Q: What does DFT (r2SCAN) give for Zr7N8 (P-1)?
A: The formation energy from the elements is -1.89 eV per atom.